Computed values

zinc-blende GaP, Cr replacing Ga (CrGa) | HSE (remark: this method missed its lab check on levels) | zero phonon line (electron capture at charge 0) 1.26 eV | relaxation energy (electron capture at charge 0) 0.18 eV | mean phonon energy (electron capture at charge 0) 32 meV | lower bound on the Huang Rhys factor (electron capture at charge 0) 5.8 | classical barrier to nonradiative capture (electron capture at charge 0) 1.56 eV | emission peak if radiative (electron capture at charge 0) 1.08 eV
monoclinic ZrO2 (space group P21/c), Pb on Zr's site | r²SCAN with HSE06 band edges | zero phonon line (hole capture at charge -2) 2.91 eV | relaxation energy (hole capture at charge -2) 0.78 eV | mean phonon energy (hole capture at charge -2) 65 meV | lower bound on the Huang Rhys factor (hole capture at charge -2) 12.1 | classical barrier to nonradiative capture (hole capture at charge -2) 1.45 eV | emission width at 300 K (hole capture at charge -2) 0.58 eV
α-Ga₂O₃ (space group No. 167), Pt replacing Ga (PtGa) | DD-RSH-CAM (remark: a lower state may be missing) | zero phonon line (hole capture at charge 0) 4.50 eV | relaxation energy (hole capture at charge 0) 1.58 eV | mean phonon energy (hole capture at charge 0) 64 meV | lower bound on the Huang Rhys factor (hole capture at charge 0) 24.7 | classical barrier to nonradiative capture (hole capture at charge 0) 1.34 eV | emission peak if radiative (hole capture at charge 0) 2.92 eV
HfZrO4 (space group Cmmm), Ta on Zr's site | HSE (remark: this method missed its lab check on levels) | zero phonon line (hole capture at charge 0) 4.51 eV | relaxation energy (hole capture at charge 0) 1.16 eV | mean phonon energy (hole capture at charge 0) 81 meV | lower bound on the Huang Rhys factor (hole capture at charge 0) 14.4 | classical barrier to nonradiative capture (hole capture at charge 0) 2.41 eV | emission peak if radiative (hole capture at charge 0) 3.35 eV
rutile TiO2 (space group P42/mnm), interstitial H | r²SCAN with HSE06 band edges + a polaron self-interaction correction (remark: not checked against measurements) | zero phonon line (hole capture at charge 0) 3.21 eV | relaxation energy (hole capture at charge 0) 0.66 eV | mean phonon energy (hole capture at charge 0) 83 meV | lower bound on the Huang Rhys factor (hole capture at charge 0) 8.0 | classical barrier to nonradiative capture (hole capture at charge 0) 2.46 eV | emission width at 300 K (hole capture at charge 0) 0.58 eV
2H-MoS₂ (space group No. 194), interstitial Si (Siᵢ) | HSE (remark: a lower state may be missing; this method missed its lab check on levels) | zero phonon line (hole capture at charge +1) 0.82 eV | relaxation energy (hole capture at charge +1) 0.04 eV | emission peak if radiative (hole capture at charge +1) 0.78 eV | emission width at 300 K (hole capture at charge +1) 0.10 eV
Si2ON2 (space group Cmc21), Rh on Si's site | DD-RSH-CAM | zero phonon line (electron capture at charge 0) 4.61 eV | relaxation energy (electron capture at charge 0) 1.09 eV | mean phonon energy (electron capture at charge 0) 93 meV | classical barrier to nonradiative capture (electron capture at charge 0) 2.86 eV | emission peak if radiative (electron capture at charge 0) 3.52 eV | emission width at 300 K (electron capture at charge 0) 0.77 eV
zinc-blende AlAs (space group F-43m), Rh on Al's site | HSE | zero phonon line (electron capture at charge +1) 1.55 eV | relaxation energy (electron capture at charge +1) 0.29 eV | mean phonon energy (electron capture at charge +1) 26 meV | lower bound on the Huang Rhys factor (electron capture at charge +1) 11.1 | classical barrier to nonradiative capture (electron capture at charge +1) 1.39 eV | emission peak if radiative (electron capture at charge +1) 1.26 eV
ordered Ge₀.₂₅Si₀.₇₅ (space group No. 115), interstitial P (Pᵢ), alloy with ordered site occupancies | HSE (remark: a lower state may be missing; a charge may not be stable; this method missed its lab check on levels) | zero phonon line (electron capture at charge +1) 0.46 eV | relaxation energy (electron capture at charge +1) 0.12 eV | mean phonon energy (electron capture at charge +1) 28 meV | classical barrier to nonradiative capture (electron capture at charge +1) 0.23 eV | emission peak if radiative (electron capture at charge +1) 0.34 eV | emission width at 300 K (electron capture at charge +1) 0.20 eV
4H-SiC, Pt replacing Si (PtSi), at the 2b Wyckoff position with 4 C nearest neighbours, average distance 1.89 Å | HSE | zero phonon line (hole capture at charge -1) 1.68 eV | relaxation energy (hole capture at charge -1) 0.29 eV | mean phonon energy (hole capture at charge -1) 89 meV | lower bound on the Huang Rhys factor (hole capture at charge -1) 3.3 | classical barrier to nonradiative capture (hole capture at charge -1) 1.64 eV | emission peak if radiative (hole capture at charge -1) 1.38 eV
B-Ta₂O₅, interstitial Mo (Moᵢ) | r²SCAN with HSE06 band edges (remark: a lower state may be missing; an unsure finite-size correction) | zero phonon line (electron capture at charge +5) 2.42 eV | relaxation energy (electron capture at charge +5) 0.93 eV | mean phonon energy (electron capture at charge +5) 69 meV | lower bound on the Huang Rhys factor (electron capture at charge +5) 13.5 | classical barrier to nonradiative capture (electron capture at charge +5) 0.60 eV | emission width at 300 K (electron capture at charge +5) 0.64 eV
ceria (CeO₂) (space group No. 225), interstitial N (Nᵢ) | r²SCAN with HSE06 band edges (remark: a lower state may be missing) | zero phonon line (electron capture at charge 0) 1.83 eV | relaxation energy (electron capture at charge 0) 0.62 eV | mean phonon energy (electron capture at charge 0) 57 meV | lower bound on the Huang Rhys factor (electron capture at charge 0) 10.8 | classical barrier to nonradiative capture (electron capture at charge 0) 0.60 eV | emission width at 300 K (electron capture at charge 0) 0.49 eV
2H-MoSe₂, Ti replacing Mo (TiMo) | HSE (remark: this method missed its lab check on levels) | zero phonon line (hole capture at charge -2) 0.75 eV | relaxation energy (hole capture at charge -2) 0.02 eV | emission peak if radiative (hole capture at charge -2) 0.73 eV | emission width at 300 K (hole capture at charge -2) 0.07 eV
rutile GeO₂, As replacing O (AsO) | r²SCAN with HSE06 band edges (remark: this method missed its lab check on levels) | zero phonon line (hole capture at charge -1) 3.58 eV | relaxation energy (hole capture at charge -1) 0.95 eV | mean phonon energy (hole capture at charge -1) 61 meV | lower bound on the Huang Rhys factor (hole capture at charge -1) 15.5 | classical barrier to nonradiative capture (hole capture at charge -1) 1.82 eV | emission width at 300 K (hole capture at charge -1) 0.62 eV
cubic diamond (C), Hf at a substitutional site (HfC) | HSE | zero phonon line (electron capture at charge +1) 4.80 eV | relaxation energy (electron capture at charge +1) 0.36 eV | mean phonon energy (electron capture at charge +1) 94 meV | lower bound on the Huang Rhys factor (electron capture at charge +1) 3.8 | classical barrier to nonradiative capture (electron capture at charge +1) 13.66 eV | emission peak if radiative (electron capture at charge +1) 4.44 eV
ZnInGaO₄ (space group No. 160), N replacing O (NO), Wyckoff 3a site, 3-fold coordinated by Ga, mean neighbour distance 1.91 Å | DD-RSH-CAM (remark: this method missed its lab check on levels) | zero phonon line (hole capture at charge -1) 3.58 eV | relaxation energy (hole capture at charge -1) 1.08 eV | mean phonon energy (hole capture at charge -1) 55 meV | lower bound on the Huang Rhys factor (hole capture at charge -1) 19.6 | classical barrier to nonradiative capture (hole capture at charge -1) 1.44 eV | emission peak if radiative (hole capture at charge -1) 2.50 eV